Formula, Symmetry, Functional, Remark, Result
4H SiC(11-20)/RbAlF4(001) stack, -, r2SCAN+rVV10, -, work of separation 0.196 J/m²; minimum atom–atom distance between film and substrate 3.21 Å; interface dipole potential step ΔV 0.568 eV
BL Al2Si2O5(OH)4 (SG #1), -, r2SCAN+rVV10, -, interlayer gap measured between outermost atom centers 1.69 Å
P6/mmm YSi2(10-10) on Fm-3m SrO(100), -, r2SCAN+rVV10 with HSE06 band edges, this method failed a lab check: a barrier's change between two metals on one substrate, n-type Schottky barrier 2.46 eV; p-type Schottky barrier 2.31 eV
Ca3Al2As4, C2/c, r²SCAN, -, modulus of rigidity (G) 34 GPa; modulus of elasticity in tension 85 GPa
Mo2C(010)/cubic GaN(110) interface, -, r2SCAN+rVV10 with HSE06 band edges, this method failed a lab check: a barrier's change between two metals on one substrate, n-type Schottky barrier 0.802 eV; p-type Schottky barrier 2.20 eV
GaAs(110) on AgAlTe2(101), -, r2SCAN+rVV10 with HSE06 band edges, -, VBM of GaAs relative to AgAlTe2 0.411 eV; CBM of GaAs relative to AgAlTe2 -0.245 eV
P-3m1 PtSe2(0001) on P-3m1 Ge2Sb2Te5(0001), -, r2SCAN+rVV10, this method failed a lab check: work of separation, work of separation 0.279 J/m²
"In0.375Al0.375Ga0.25P0.6875Sb0.3125/InAs1−xPx (x = 0.125) heterojunction, strained to InP (001)", -, HSE06 + spin-orbit coupling, -, CBM of InAs0.875P0.125 relative to In0.375Al0.375Ga0.25P0.6875Sb0.3125 -0.967 eV; VBM of In0.375Al0.375Ga0.25P0.6875Sb0.3125 relative to InAs0.875P0.125 -0.0489 eV; computed band gap of In0.375Al0.375Ga0.25P0.6875Sb0.3125 1.46 eV; computed band gap of InAs0.875P0.125 0.447 eV
TiO2(101) [I41/amd] on InAs(110), -, r2SCAN+rVV10 with HSE06 band edges, -, VBM of TiO2 relative to InAs -3.04 eV; CBM of TiO2 relative to InAs 0.259 eV
"InxGa1−xN (x = 0.1875)/In0.125Al0.625Ga0.25N heterojunction, strained to GaN (10−10)", -, HSE06 + spin-orbit coupling, this method failed a lab check: barrier for holes, VBM of In0.1875Ga0.8125N relative to In0.125Al0.625Ga0.25N 0.481 eV
SrRuO3(010)/SrHfO3(010) stack, -, r2SCAN+rVV10, -, minimum atom–atom distance between film and substrate 1.95 Å; interface dipole potential step ΔV 2.52 eV
Fd-3m TiW(100) [bcc (100)] on P41212 SiO2(001), -, r2SCAN+rVV10 with HSE06 band edges, this method failed a lab check: a barrier's change between two metals on one substrate, n-type Schottky barrier 2.99 eV; p-type Schottky barrier 4.57 eV
PrScO3(001) on Rb2O(110), -, r2SCAN+rVV10 with HSE06 band edges, 4f levels left out, VBM of PrScO3 relative to Rb2O -1.18 eV; CBM of PrScO3 relative to Rb2O 2.14 eV
V(110)/ZnSiN2(100) interface, -, r2SCAN+rVV10 with HSE06 band edges, this method failed a lab check: a barrier's change between two metals on one substrate, n-type Schottky barrier 1.88 eV; p-type Schottky barrier 3.00 eV
Pt(111)/Si2CN4(100) interface, -, r2SCAN+rVV10 with HSE06 band edges, this method failed a lab check: a barrier's change between two metals on one substrate, n-type Schottky barrier 3.68 eV; p-type Schottky barrier 2.08 eV
"NdTe(100)/cubic TaN(100) stack, coincidence cell 2", -, r2SCAN+rVV10, -, work of separation 0.999 J/m²; minimum atom–atom distance between film and substrate 2.40 Å; contact potential difference Φ(NdTe) − Φ(TaN) 0.279 eV